With r²SCAN, we obtain for Dy3AgGeS7 [P63] a ρ of 5.95 g/cm^3 and a formation energy with respect to competing phases of 9 meV atom⁻¹.